DFT results

When an O atom (bonded to 1 In and 3 Zn; 2.64 Å from the defect) at an O vacancy holding two H (charge +2; as one H on metal and a hydroxyl; the missing O was bonded to 2 Ga and 1 Zn; nearest metals Ga at 2.0 Å, Zn at 2.1 Å, Ga at 2.5 Å, Ga at 3.1 Å and In at 3.4 Å) in amorphous InGaZnO4 is calculated with HSE06 on r2SCAN geometries (remark: such values missed their lab check; a learned potential made the glass), the quadrupole coupling C_Q of ¹⁷O is -3.01 MHz.